Computed values

Task: estimate the B2GP-PLYP-D3(BJ)//ωB97X-D3(BJ) result for gas-phase GaCl2(NSi2H6) fragmentation yielding GaCl2 and NSi2H6 (remark: not checked against measurements).
Answer: bond dissociation energy at 0 K 4.07 eV

Task: estimate the hybrid DFT (HSE06) result for Ge-doped tetragonal ZrO2 (P42/nmc) with 25% of the cation sites substituted (zero pressure, one Zr24Ge8O64 SQS) (remark: not checked against measurements; the tetragonal cell is distorted, and is tetragonal only on average).
Answer: calculated band gap E_g (counting any defect levels) 5.12 eV

Task: estimate the DFT (r2SCAN) result for an O vacancy near the interface of amorphous HfO2 on amorphous InGaZnO4 (0.7 Å into the amorphous HfO2 from interface 2, at a site bonded to 2 Hf + 1 Zn, Fermi level at the VBM of amorphous InGaZnO4, against O2 molecules) (remark: one site in one model; not checked against measurements).
Answer: ΔE_f, charge state 0 5.09 eV

Q: What does DFT-PBEsol give for a single Cu adatom on the W(110) surface (remark: the same calculation in r2SCAN+rVV10 missed its lab check on barriers)?
A: The activation energy for adatom hopping along the easiest direction is 0.328 eV.